First-principles data

Q: What does PBEsol give for a neutral Pt vacancy (site 2 of 6) in W3Pt11 [Pm] (28-atom cell, Pt-rich)?
A: The formation energy E_f is 1.90 eV.

Q: What does MN12-SX give for Hg3Pb3S3SeTe2 [No. 8]?
A: The calculated electronic band gap is 1.16 eV.

Task: estimate the r2SCAN result for a neutral F vacancy in TaO2F [Imma] (32-atom cell).
Answer: mean radial shift ⟨Δr⟩ of the defect's first neighbours (negative if inward) 0.043 Å and max. displacement of host atoms 0.311 Å

Task: estimate the LDA result for a strontium-for-potassium substitution (Sr_K) in KLaO6Ta2 [No. 225] (substitution level 1/4).
Answer: near-Fermi-level density of states (DOS, window half-width ≈ 0.4 eV) 0.315 states/eV per atom

Q: What does PET-MAD-S 1.6 (machine-learned potential) give for BaHMgP [No. 156]?
A: The atomic volume is 21.4 Å³/atom.

Q: What does PBEsol give for a lead-for-tin substitution (Pb_Sn) in Ge4SSe4Sn [No. 160] (substitution level 1/4)?
A: The substitutional energy is -0.09 eV.

Task: estimate the r2SCAN result for a platinum-for-titanium substitution (Pt_Ti) (site 1 of 2) in Ni3Ti-type Pd3Ti (substitution level 1/12).
Answer: unit cell dimension a 5.514 Å, length of lattice vector c 8.989 Å, ⟨dNN⟩ (dopant site, 12-fold coordination) 2.785 Å and ΔV/V (per-atom volumes) 0.246 %

Task: estimate the PET-OMat-S (machine-learned potential) result for MoPd2Pt2W [No. 25].
Answer: VRH shear modulus G 107.4 GPa, isotropic Young's modulus in the Voigt–Reuss–Hill (VRH) scheme 280.7 GPa, ω_max(Γ) of the simulation cell 205.4 cm⁻¹, ΔH_mix relative to MoWPt4 (Pmmn) and MoWPd4 (Pmmn) -23.77 meV/atom, Poisson's ratio from the Hill-averaged bulk and shear moduli 0.307 and longitudinal wave velocity of the polycrystalline aggregate 4.904 km/s

Task: estimate the HSE03 result for the (001) surface of Ta2WC3 [I4/mmm] (6.6 Å film).
Answer: near-Fermi-level density of states (DOS, window half-width ≈ 0.2 eV) 0.347 states/eV per atom

Q: What does PBEsol give for Mg2Rh [No. 189]?
A: The elastic constant C33 is 118.7 GPa, the elastic constant C44 is 32.90 GPa, the Poisson's ratio from the Hill-averaged bulk and shear moduli is 0.314, the longitudinal wave velocity of the polycrystalline aggregate is 5.174 km/s, the transverse sound velocity vt of the polycrystalline aggregate is 2.695 km/s and the Debye temperature from elastic constants is 351.7 K.

Task: estimate the PBEsol result for CoAg2Cu [R3m].
Answer: frequency of the lowest Γ-point optical mode (negative values denote imaginary frequencies) 57.51 cm⁻¹

Q: What does r2SCAN give for a neutral niobium vacancy (V_Nb) in Nb3Ni [No. 223] (32-atom simulation cell, Ni-rich chemical potentials)?
A: The formation energy E_f is 2.34 eV.